[transition-state theory on r2SCAN+rVV10] a-SiO2 carrying 1.4 free OH nm⁻², ligand transfer O* + GeF4 → O-GeF3* + F*, which hands F to a top Si atom (originally bonded to 4 O), 1.45 nm² cell (remark: not checked against measurements; a higher saddle may lie on the way; one patch of a glass that a learned potential made; the saddle covers only a later part of the step; the site is in a strained three-membered ring; the surface is metastable, as it has a lower form): log10 of the rate per empty site in s⁻¹ for gas-phase reactant at 1 Torr crossing the barrier at 150 °C = 1.9, log10 of the rate per empty site in s⁻¹ for gas-phase reactant at 1 Torr crossing the barrier at 250 °C = 1.7, log10 of the rate per empty site in s⁻¹ for gas-phase reactant at 1 Torr crossing the barrier at 350 °C = 1.5, log10 of the first-order rate constant in s⁻¹ for reaction of the adsorbed reactant at 150 °C = 6.4, log10 of the first-order rate constant in s⁻¹ for reaction of the adsorbed reactant at 250 °C = 7.5, log10 of the first-order rate constant in s⁻¹ for reaction of the adsorbed reactant at 350 °C = 8.3
[PBEsol ΔSCF on r2SCAN+rVV10 geometries] fluorinated monoclinic HfO2(-111), with 18.3 F per nm², C atom (bonded to 3 H and C; 1.4 Å above the adsorbate-free surface's top heavy atom) of intact adsorbed ZnEt2, coverage 0.76 per nm² (remark: not checked against measurements; the surface is metastable, as it has a lower form; a bond of the surface opens): ΔBE(C 1s) relative to the C bonded to 3 H and C in gaseous diethylzinc = -0.17 eV
[r2SCAN] amorphous Ga-Zn oxide (Ga:Zn = 2:1), Ga atom (bonded to 4 O at 1.80 to 1.88 Å) (the lower in coupling of 2 such), defect-free, quenched sample 4 (remark: such values missed their lab check; a learned potential made the glass): quadrupole interaction constant C_Q of the ⁷¹Ga nucleus = -10.6 MHz, asymmetry parameter η of the electric field gradient tensor = 0.18
[HSE06] β-Ga2O3 (space group C2/m, no. 12), iron atom occupying a gallium lattice site paired with a silicon atom occupying a gallium lattice site (FeGa–SiGa), in its lowest form at each charge (remark: the supercell may bias an open shell's anisotropy; not checked against measurements): biaxial strain coefficient of the formation energy ((001) plane, tensile strain positive) in charge state +1, Fermi energy at the valence-band maximum = 31 meV/%, strain sensitivity of the charged-state formation energy at the VBM, q = +1, uniaxial tensile stress along [100], signed per unit tensile strain = -4 meV/%
[optB86b-vdW on r2SCAN geometries] V2N (space group P-31m), interstitial Li (remark: not checked against measurements): E_sol(Li) vs. bulk Li = 3.63 eV
[r2SCAN+rVV10] free-standing ZrO2 slab (parent phase: monoclinic P21/c, orientation: (111), cation layers: 5), with 3 HCl taken up on each face per 49 Å² cell (remark: not checked against measurements): surface energy (mean of both faces, relative to the crystal and free HCl at 0 K) = 0.02 J/m2, energy measured from the monoclinic (P21/c) bulk and a reservoir of free HCl at 0 K = 6.8 meV per cation
[r2SCAN] cubic AlSc (space group Pm-3m, no. 221), niobium atom occupying a scandium lattice site (NbSc), rich limits set by the pure elements or spontaneous vacancies, ignoring other compounds (remark: not checked against measurements): heat of solution of bulk niobium at the Sc-rich limit = 1.08 eV, heat of solution of bulk niobium at the Al-rich limit = 0.10 eV
[HSE06 on r2SCAN geometries] cubic Ge (space group Fd-3m, no. 227), Cl_i at the 90° Shockley partial, Burgers vector 1/6⟨112⟩, line along ⟨110⟩, glide plane (111), core structure: glide set, with the single-period reconstruction, one defect per 16.1 Å of line (remark: the same calculation in r2SCAN missed its lab check in Si; the clean core has a lower form, which was corrected for; the core shifts or is rebuilt, so it depends on the defects' spacing; an electronic state is unsure; may include the metastable core's own relaxation): dislocation binding energy of the defect with charge +1, positive if attractive = 1.45 eV
[r2SCAN on r2SCAN+rVV10 geometries] bare θ-TaN(0001), ending in Ta, C atom (in C2H5; bonded to 3 H and C, and to Ta of the surface) of reacted EtSH (split into C2H5 (on Ta), S (on Ta) and H (on Ta)), coverage 1.12 per nm² (remark: the surface is metastable, as it has a lower form; other products may be lower): C Bader charge (ground state) = -0.06 e, QTAIM charge of C in the presence of the core hole, including the hole's charge = -1.11 e, adsorbate Bader electron gain in the core-hole state (overstates charge transfer) = 0.62
[HSE06 on r2SCAN geometries] low-density amorphous InGaZnO4 (4.75 g/cm³), In atom (neighbours O at 2.11, 2.21, 2.23, 2.24 and 2.26 Å; nearest metal Zn at 2.96 Å; 1.99 Å from the defect) at an O vacancy holding one H (charge 0; as H on metal; the missing O was bonded to 3 In; nearest metals In at 1.8 Å, In at 2.0 Å, In at 2.2 Å, Zn at 3.1 Å and Zn at 3.3 Å) (remark: a learned potential made the glass; it may ionize in a larger cell; this form is never the stable one in HSE06): local s spin magnetization inside the PAW sphere = 0.057 electrons, p component of the local spin magnetization in the PAW sphere = 0.039 electrons, on-site d spin population (PAW sphere) = 0.011 electrons
[HISS] F on O's site in amorphous In-Ga-Zn oxide (In:Ga:Zn = 2:3:1), at an O site originally bonded to Ga at 1.88 Å, Ga at 2.02 Å, Zn at 2.12 Å, In at 2.22 Å (remark: a learned potential made the glass; not checked against measurements; one site in one model; includes a lasting rearrangement of the glass): Fermi level, counted upwards from the conduction band minimum, at which the ion takes two electrons and parts into a neutral O vacancy and a distant ion (charge +1) = 0.50 eV
[RPBE] three-coordinated Si bonded to one Ge, one O and one Si near the interface of HfO2/SiO2 on Si0.5Ge0.5(001) biaxially strained to Si, 0.7 Å into the Si0.5Ge0.5 from interface 1, the upper (001) face of Si0.5Ge0.5 against SiO2, total charge 0, reaction: Si• + H2 → Si-H + H (remark: one path at one site in one model; the same calculation in HSE06 missed its lab check): E(separated products) − E(separated reactants) = 1.27 eV
[HISS] zinc-blende SiC, vanadium atom occupying a silicon lattice site, net spin 1 μB at charge 0 and 2 μB at charge -1: mass-weighted lattice relaxation ΔQ between the 0 and -1 charge states = 0.65 amu^½ Å, ΔR_max between charge states 0 and -1 = 0.07 Å
[r2SCAN] a-InZnO (In:Zn = 1:3), Zn atom (bonded to 5 O; 2.69 Å from the defect) at interstitial H (charge -1; as H on metal; nearest metals Zn at 1.6 Å, In at 1.9 Å, Zn at 2.7 Å, Zn at 3.0 Å and Zn at 3.1 Å) (remark: such values missed their lab check; a learned potential made the glass; usually not the lowest form at this charge): C_Q(⁶⁷Zn) = -16.8 MHz, asymmetry parameter η of the electric field gradient tensor = 0.36
[HSE06] O_i in the interfacial region of SiO2 on Si(111), 0.5 Å into the Si from interface 2, bonded to 2 Si at charge 0, bonded to 2 Si at charge -2 (remark: one site in one model; shallow levels aren't counted): charge state stable for all Fermi levels in the Si band gap = 0.00 e
[HSE06 on r2SCAN+rVV10 geometries] Ca/Ti co-substituted wurtzite AlN with cation-site fractions of 16.7% Ca and 16.7% Ti, (0001) film at +3% biaxial strain, one quasi-random Al32Ca8Ti8N48 cell, uniform polarization reversal through the layered hexagonal structure (remark: not checked against measurements): activation barrier for ferroelectric switching = 165.4 meV per formula unit